Simulation summary

Task: estimate the r2SCAN result for a (010) slab of monoclinic Cd3ZnSe3Te (space group Cm) (10.7 Å film).
Answer: ionization energy 5.86 eV

Q: What does OFR2 give for orthorhombic Ba2Ga3Sn (space group Pmm2)?
A: The density of states within about 0.4 eV of the Fermi level is 0.450 states/eV per atom.

Q: What does DD-RSH-CAM give for a vanadium-for-Nb substitution in ilmenite-type lithium niobate (space group R-3) (1 in 8)?
A: The calculated widest gap near the Fermi level is 6.348 eV and the calculated gap between filled and empty levels is 6.348 eV.
Experiment gives LiNbO3 (R3c) an optical gap of 3.72 eV (single crystal, undoped).

Task: estimate the r2SCAN result for the (001) surface of θ-CuGa2 (space group P4/mmm) (11.5 Å film).
Answer: mean distance to the nearest neighbour 2.595 Å, distance between the film's outermost nuclei 9.364 Å and shortest distance between two atoms 2.538 Å

Q: What does HSE06 give for orthorhombic NiCu3 (space group Pmmn)?
A: The calculated band gap is 0.00 eV.
As measured, Cu0.75Ni0.25 (alloy, Fm-3m) has a band gap of 0 eV (metallic, no gap).

Q: What does r2SCAN+SOC give for the point defect Hf_Sr in orthorhombic Sr2Cu4GeAs3 (space group C222) (1 in 6)?
A: The density of states within about 0.4 eV of the Fermi level is 0.220 states/eV per atom.

Q: What does LDA give for the point defect Sn_Ti[0] (8-fold site) in hexagonal Ti5Sn3O (space group P63/mcm) (36-atom cell)?
A: The density of states within about 0.4 eV of the Fermi level is 0.728 states/eV per atom.

Q: What does r2SCAN give for the point defect Ag_Pd (site 1 of 3) in tetragonal La2Pd4Ge3Si (space group P-4m2) (1 in 16)?
A: The density of states within about 0.4 eV of the Fermi level is 0.475 states/eV per atom.

Q: What does HISS give for hexagonal RaPdO3 (space group P63mc)?
A: The calculated widest gap near the Fermi level is 3.960 eV and the calculated gap between filled and empty levels is 3.960 eV.

Q: What does HISS give for the (11-20) surface of Sr2NiCu (space group R3m) (8.3 Å film)?
A: The work function is 2.64 eV.

Q: What does r2SCAN give for monoclinic LaCoN3 (space group C2/m)?
A: The lattice constant a is 10.71 Å, the lattice constant b is 4.045 Å and the lattice constant c is 7.447 Å.

Task: estimate the optB86b-vdW result for a (010) slab of monoclinic SrSnS2 (space group P21/m) (10.4 Å film) (remark: doubtful: it includes the strain energy of another functional's geometry).
Answer: surface energy 0.78 J/m²

Task: estimate the r2SCAN result for the point defect v_S[0] (site 4 of 4) in trigonal Pt2S2SeTe (space group P3m1) (36-atom cell, from the pure elements) (remark: doubtful: it includes the strain energy of another functional's geometry).
Answer: formation energy 1.20 eV

Task: estimate the PBEsol result for the (110) surface of BaYIn2 (space group P4/mmm) (13.8 Å film).
Answer: calculated band gap 0.00 eV

Task: estimate the HSE06 result for monoclinic Al8N4As3P (space group Cm) (remark: doubtful: it includes the strain energy of another functional's geometry).
Answer: energy of mixing from Al2NP and Al2NAs in the Pmn21 structure 2.471 meV/atom

Q: What does r2SCAN give for rhombohedral SrIrRh2Ga4 (space group R-3m)?
A: The density of states within about 0.4 eV of the Fermi level is 0.376 states/eV per atom.

Task: estimate the r2SCAN result for trigonal Sr5Nb4O15 (space group P-3m1).
Answer: formation energy -3.25 eV per atom

Task: estimate the rev-vdW-DF2 result for monoclinic Mo2SeTe3 (space group C2/m).
Answer: volume 24.2 Å³ per atom

Task: estimate the PBEsol result for tetragonal CdZnI4 (space group P-4m2).
Answer: calculated widest gap near the Fermi level 2.008 eV and calculated gap between filled and empty levels 2.008 eV

Task: estimate the HSE06+D3(BJ) result for the point defect v_Pt[0] (site 4 of 5) in trigonal Pt5S4Se5Te (space group P3m1) (45-atom cell).
Answer: density of states within about 0.4 eV of the Fermi level 0.230 states/eV per atom

Q: What does PBEsol give for triclinic KRb2Sn2Cl8 (space group P-1)?
A: The volume is 39.9 Å³ per atom.

Task: estimate the r2SCAN result for the point defect Co_Ca in cubic calcium pyrotantalate (space group Fd-3m) (1 in 8) (remark: doubtful).
Answer: calculated widest gap near the Fermi level 1.675 eV

Task: estimate the PBE0 result for SrScAgTe3 (space group Cmcm).
Answer: calculated band gap 1.74 eV

Q: What does BLYP give for monoclinic BaAu11Zn (space group C2/m)?
A: The formation energy is -0.29 eV per atom.